Formula; Case; Method; Remark; Height of its centre of mass above the sheet's mid-plane [Å]; Lateral distance of the center of mass from the defect center [Å]; Angle between the line from the molecule's F to its H and the normal that points away from the sheet [degrees]; net charge of the molecule from Bader analysis [e]; Shortest interatomic distance between the molecule's hydrogen and the sheet's sulfur [Å]; Shortest interatomic distance between the molecule's fluorine and the sheet's molybdenum [Å]
one HF molecule on free-standing monolayer 1H-MoS2 with a vacancy of one Mo and three of its S neighbours (cut from the upper face); at the top-side physisorption well; r²SCAN+rVV10; "the defect has reconstructed, with an atom moved to another site; the molecule can also react with the sheet"; 2.72; 1.84; 83; -0.04; 2.50; 3.40